Task: estimate the dielectric-dependent range-separated hybrid r2SCAN result for Mn_Hf in free-standing monolayer 1T-HfS2 (remark: the defect holds the carrier little better than the perfect sheet does; such values missed their lab check).
Answer: transition level (+2/0) above E_v 0.22 eV, transition level (+2/0) below E_c 2.83 eV and charge-state transition energy E(+2/0) on the absolute vacuum scale -7.27 eV

Q: What does r2SCAN give for an O atom (bonded to 1 Ga and 2 Zn at 1.80 to 1.89 Å) in amorphous In-Ga-Zn oxide (In:Ga:Zn = 3:1:2) (defect-free, quenched sample 6) (remark: such values missed their lab check; a learned potential made the glass)?
A: The ¹⁷O QCC (C_Q) is 4.77 MHz and the EFG tensor asymmetry is 0.07.

Task: estimate the r2SCAN-D4//ωB97X-D3(BJ) result for Si(SiCl3)Cl2⁻ formation by electron attachment to gas-phase Si2Cl6 with loss of a neutral chlorine atom (remark: not checked against measurements).
Answer: thermodynamic threshold energy at 0 K 1.57 eV

Q: What does PBEsol give for rutile TiO2 with 2 Ti replaced by Y and 2 O by F in a supercell of 8 formula units (lowest arrangement found, stress-free, space group P1, the ideal rutile cell's axes a ≤ b, single domain at 0 K and fixed strain) (remark: the same calculation in r2SCAN+rVV10 missed its lab check; the rutile cell is partly reconstructed; undoped rutile TiO2 comes out much too soft)?
A: The Tr(ε_static)/3 is 31.4, the a-axis static dielectric constant is 26.3, the static relative permittivity along the b axis is 25.4 and the c-axis static κ is 42.5.